At the TASK level, an O vacancy with 2 N in place of 2 O beside it near the interface of orthorhombic Hf0.5Zr0.5O2(100) on amorphous SiO2 (depth into orthorhombic Hf0.5Zr0.5O2 from interface 1: 0.3 Å) (remark: one site in one model; shallow levels aren't counted; the defect moves or rebonds away from this site; includes a wider rearrangement of the stack; a more oxidized form may be more stable) shows a most stable charge state for E_F at the valence band maximum of orthorhombic Hf0.5Zr0.5O2 of 6 e and a q_stable at E_F = E_CBM of orthorhombic Hf0.5Zr0.5O2 of -2 e.
At the HISS level, interstitial O near the interface of orthorhombic Hf0.5Zr0.5O2(100) on amorphous Al2O3 (0.6 Å into the orthorhombic Hf0.5Zr0.5O2 from interface 1, bonded to 1 Al + 1 Hf + 1 O + 1 Zr at charge +2, bonded to 1 Al + 1 Hf + 1 Zr at charge -2) (remark: one site in one model; shallow levels aren't counted; the defect moves or rebonds away from this site) shows a most stable charge state for E_F at the valence band maximum of orthorhombic Hf0.5Zr0.5O2 of 2 e and a q_stable at E_F = E_CBM of orthorhombic Hf0.5Zr0.5O2 of -2 e.